First-principles data

orthorhombic HfMnCoPt (No. 47) / PET-OMat-S (machine-learned potential) / atomic volume 14.9 Å³/atom